Computed values

With r2SCAN ΔSCF on r2SCAN+rVV10 geometries, we obtain for a surface Ru atom (bonded to 6 Al and 4 Ru, and to Zn of the adsorbate; level with the adsorbate-free surface's top heavy atom; one of 2 alike) beside reacted ZnEt2 (split into C2H5Zn (on Ru) and C2H5 (on Ru)) on clean (110) surface of RuAl (coverage 1.00 per nm²) (remark: its lab check passed, but had no case like this; other products may be lower) a Ru 3d5/2 core-level shift with respect to the substrate line of -0.14 eV, an initial-state term of ΔE_B(Ru 3d5/2) relative to the substrate line of -0.06 eV and a relaxation contribution to the Ru 3d5/2 chemical shift with respect to the substrate peak of -0.08 eV.